Formula & Symmetry & Case & Theory & Remark & Isotropic ⁶³Cu hyperfine coupling a [MHz] \\
\hline
α-quartz silicon(IV) oxide & - & B incorporated on the Si sublattice complexed with interstitial Cu, charge +1, spin 1/2, about C1 symmetry, nucleus: Cu with 3 O at 1.84 to 2.00 Å and 1 B at 2.53 Å, part of the defect and with the most spin & HSE & transition-metal guests' couplings missed their lab check; much of the isotropic part may be the PAW potential's error; the orbital term is left out, and may be large & 2.96 \\
anatase titanium(IV) oxide & I4₁/amd & Cu incorporated on the Ti sublattice, charge 0, spin 3/2, about C2v symmetry, nucleus: Cu with 6 O at 1.96 to 2.02 Å, part of the defect and with the most spin & DD-PBE0 on HSE06 geometries & transition-metal guests' couplings missed their lab check; a lower, rearranged state exists; much of the isotropic part may be the PAW potential's error; the orbital term is left out, and may be large & -178 \\